With HSE06, we obtain for a substitutional lutetium impurity at the zirconium site (LuZr) (site 1 of 4) in trigonal Zr5Te6 [P-3m1] (1/15 substitution) a mean density of states in a window of roughly ±0.4 eV centred on EF of 0.456 states/eV per atom. Calculations on a substitutional silicon impurity at the aluminum site (SiAl) (site 2 of 3) in orthorhombic Sr2AuAg3Al4 [C222] (1/12 substitution) with HISS yield a mean density of states in a window of roughly ±0.4 eV centred on EF of 0.358 states/eV per atom. With PBEsol, we obtain for tetragonal PdAu4 [I4/m] a mean density of states in a window of roughly ±0.4 eV centred on EF of 0.329 states/eV per atom. Calculations on YRh2PtB [P2/m] with SG4 yield a mean density of states in a window of roughly ±0.4 eV centred on EF of 0.151 states/eV per atom. Calculations on the neutral tungsten vacancy (VW) (site 1 of 5) in orthorhombic ordered W0.625Mo0.375 [Pmm2] (32-atom simulation cell) with PBEsol yield a mean density of states in a window of roughly ±0.4 eV centred on EF of 0.550 states/eV per atom. With PBEsol, we obtain for a substitutional copper impurity at the iron site (CuFe) (next to 8 Fe) in D03 Fe3Ga [Fm-3m] (1/24 substitution) a mean density of states in a window of roughly ±0.4 eV centred on EF of 0.933 states/eV per atom, a spin polarization P close to the Fermi level of -30.03 %, a total spin moment per cell of 44.91 μ_B and a highest spin moment of any atom of 2.430 μ_B. Calculations on a substitutional calcium impurity at the strontium site (CaSr) (next to 6 Au and 12 Pd) in orthorhombic Sr2Pd5Au5 [Pmmm] (1/4 substitution) with HSE06 yield a mean density of states in a window of roughly ±0.4 eV centred on EF of 0.266 states/eV per atom. With SCAN, we obtain for the neutral bismuth vacancy (VBi) in trigonal Zr6TiBi2 [P31m] (27-atom simulation cell) a mean density of states in a window of roughly ±0.4 eV centred on EF of 0.841 states/eV per atom. Calculations on a substitutional phosphorus impurity at the sulfur site (PS) in tetragonal Cu3AlS4 [I-42m] (1/16 substitution) with r²SCAN+D3(BJ)+SOC yield a mean density of states in a window of roughly ±0.4 eV centred on EF of 0.591 states/eV per atom. With MS1, we obtain for Cl substituting for Br (site 3 of 4) in Sc7CBr12 [R3] (1 in 24) a mean density of states in a window of roughly ±0.4 eV centred on EF of 0.375 states/eV per atom. Calculations on a substitutional platinum impurity at the gold site (PtAu) (site 1 of 3) in rhombohedral AuSnSb [R3] (1/12 substitution) with HSE06 yield a mean density of states in a window of roughly ±0.4 eV centred on EF of 0.403 states/eV per atom. Calculations on a substitutional manganese impurity at the palladium site (MnPd) (10-fold site) in triclinic Pd5S2 [P-1] (1/20 substitution) with LDA (remark: doubtful: the average over energy may be far from the value at the Fermi level itself, and can even change the other way) yield a mean density of states in a window of roughly ±0.4 eV centred on EF of 0.587 states/eV per atom. With r²SCAN, we obtain for a substitutional bismuth impurity at the manganese site (BiMn) in B2 MnPd [Pm-3m] (1/16 substitution) a mean density of states in a window of roughly ±0.4 eV centred on EF of 0.473 states/eV per atom, a spin polarization P close to the Fermi level of -2.00 %, a total spin moment per cell of 3.98 μ_B and a highest spin moment of any atom of 4.318 μ_B. With HSE06, we obtain for Zr substituting for Co in L12 TaCo3 [Pm-3m] (1 in 24) a mean density of states in a window of roughly ±0.4 eV centred on EF of 0.344 states/eV per atom. Calculations on a substitutional antimony impurity at the silicon site (SbSi) (site 3 of 3) in monoclinic Ti3Ta3Si4 [C2] (1/12 substitution) with PBEsol yield a mean density of states in a window of roughly ±0.4 eV centred on EF of 0.387 states/eV per atom. Calculations on a neutral Zr-on-Te antisite (site 4 of 7) in HfZr3STe7 [P3m1] (48-atom cell) with optB88-vdW yield a mean density of states in a window of roughly ±0.4 eV centred on EF of 0.441 states/eV per atom. Calculations on the neutral yttrium self-interstitial (Y_i) in tetragonal Y2ZrPd9 [P4/mmm] (24-atom simulation cell) with HSE06 yield a mean density of states in a window of roughly ±0.4 eV centred on EF of 0.153 states/eV per atom. Calculations on La2Ni2GeSi [P4mm] with r²SCAN yield a mean density of states in a window of roughly ±0.4 eV centred on EF of 0.728 states/eV per atom. Calculations on Si substituting for Ti in Ti2AlC MAX phase [P63/mmc] (1 in 16) with LDA yield a mean density of states in a window of roughly ±0.4 eV centred on EF of 0.424 states/eV per atom. Calculations on tetragonal BaRh2Zn2 [I4/mmm] with HSE06 yield a mean density of states in a window of roughly ±0.4 eV centred on EF of 0.246 states/eV per atom. With HISS+SOC, we obtain for rhombohedral La3Ir2 [R-3] a mean density of states in a window of roughly ±0.4 eV centred on EF of 0.608 states/eV per atom. Calculations on the neutral indium self-interstitial (In_i) in tetragonal ordered La7In0.5Al0.5 [P4/mmm] (32-atom simulation cell) with HSE06 yield a mean density of states in a window of roughly ±0.4 eV centred on EF of 1.018 states/eV per atom. Calculations on Ag substituting for Pt in BaPtSi3 [I4mm] (1 in 5) with PBEsol yield a mean density of states in a window of roughly ±0.4 eV centred on EF of 0.318 states/eV per atom. Calculations on Na substituting for Pt in PtTe2 [P-3m1] (1 in 9) with HSE06 yield a mean density of states in a window of roughly ±0.4 eV centred on EF of 0.339 states/eV per atom.